First-principles data

crystal & space group & case & theory & remark & result \\
\hline
β-Ge₃N₄ & - & Ni atom occupying a Ge lattice site (NiGe), x_Ni = 8.33% & HSE06 hybrid DFT & doubtful & theoretical maximum bandgap in the neighbourhood of the Fermi energy 1.089 eV \\
V₇Ru₅(010) surface & Cmmm & thickness t = 12.6 Å & r2SCAN meta-GGA & - & ⟨dNN⟩ 2.512 Å; slab thickness between the outermost nuclei 10.59 Å; shortest interatomic distance d_min 2.427 Å \\